DFT results

Na₂TiTeO₆ [R-3] was studied in MACE-MPA-0 (machine-learned potential), where its bulk elastic modulus equals 138 GPa.
Within MACE-MPA-0+D3(BJ) (machine-learned potential), SrVZnF₆ [P312] is found to have a bulk elastic modulus of 72 GPa.
Within HSE06+D3(BJ), HfZrS₂Te₂ [Cm] is found to have a bulk elastic modulus of 38 GPa.
TiNbSi₃C₅ [P3m1] was studied in SevenNet-0 (machine-learned potential), where its bulk elastic modulus equals 195 GPa.
Pb₃PO₄F₃ [P1] was studied in DFT-PBEsol, where its bulk elastic modulus equals 17 GPa.
alpha-quartz SiO₂ [P3₂21] (4.5 GPa) was studied in DFT-r2SCAN, where its bulk elastic modulus equals 61 GPa. In experiments on SiO2 (α-quartz, P3121) at ambient pressure, the bulk modulus is 37 GPa.
Mo₆N [P-31m] was studied in DFT-PBEsol, where its bulk elastic modulus equals 281 GPa.
Within PET-OMAD-S (machine-learned potential), La2Ge2Te [R-3m] is found to have a bulk elastic modulus of 58 GPa.
CoGaGe [F-43m] was studied in DFT-HSE06, where its bulk elastic modulus equals 144 GPa.
RbInO₂ [R-3m] was studied in MACE-MPA-0 (machine-learned potential), where its bulk elastic modulus equals 76 GPa.
Within MACE-MPA-0 (machine-learned potential), Ba₃SnS₄O [R3m] is found to have a bulk elastic modulus of 41 GPa.
BeHg₂Zn₂Te₅ [R3m] was studied in PET-OMat-S (machine-learned potential), where its bulk elastic modulus equals 40 GPa.
Ca₈CdPd₃ [P422] was studied in MACE-MPA-0 (machine-learned potential), where its bulk elastic modulus equals 31 GPa.
Sc₄GaPS₂ [P2/m] was studied in DFT-PBEsol, where its bulk elastic modulus equals 95 GPa.
BeGaB [F-43m] was studied in SevenNet-l3i5 (machine-learned potential), where its bulk elastic modulus equals 204 GPa.
Co₂FeSn₃ [Cmmm] was studied in SevenNet-0 (machine-learned potential) (remark: not the ground state), where its bulk elastic modulus equals 120 GPa.
CuZn2Al [Pmmn] was studied in PET-OMAD-S (machine-learned potential) (remark: doubtful: it relaxed to a cell whose proportions differ from the given one's by over 8%), where its bulk elastic modulus equals 95 GPa.
SrCaNi2Ag2Si4 [C222] was studied in MACE-MPA-0 (machine-learned potential), where its bulk elastic modulus equals 85 GPa.
Within MACE-MPA-0 (machine-learned potential), HfPdNiAl [P6₃mc] is found to have a bulk elastic modulus of 155 GPa.
RbTcF6 [Fm-3m] was studied in AM05, where its bulk elastic modulus equals 11 GPa.
Ti₂Pt₂GeSi [R3m] was studied in DFT-PBEsol, where its bulk elastic modulus equals 174 GPa.
Within PBEsol+U, CdSnSSe [P-6m2] is found to have a bulk elastic modulus of 66 GPa.
Within HISS+SOC, RbCaSbCl₆ [P312] is found to have a bulk elastic modulus of 13 GPa.
Within PET-OMat-S (machine-learned potential), In₂Al₂NSb₃ [Pmm2] is found to have a bulk elastic modulus of 50 GPa.
MnRuPtAl [F-43m] was studied in PET-OMat-S (machine-learned potential), where its bulk elastic modulus equals 201 GPa.
TaNiCuAl [F-43m] was studied in DFT-r2SCAN, where its bulk elastic modulus equals 193 GPa.
Within PET-OMat-S (machine-learned potential), MgIn2Te4 [P-42m] is found to have a bulk elastic modulus of 22 GPa.
Within PET-MAD-S 1.6 (machine-learned potential), Cs2AgRhCl6 [Fm-3m] is found to have a bulk elastic modulus of 34 GPa.
Within DFT-PBEsol, Cd₂Hg₂Se₃S [C2] is found to have a bulk elastic modulus of 54 GPa.
ReMo₂Mn [F-43m] was studied in DFT-PBEsol (remark: not the ground state), where its bulk elastic modulus equals 267 GPa.
Within MACE-MPA-0 (machine-learned potential), TiPtCuAl [F-43m] is found to have a bulk elastic modulus of 164 GPa.
MgAu₂SnTe₄ [I-4] was studied in DFT-PBEsol, where its bulk elastic modulus equals 48 GPa.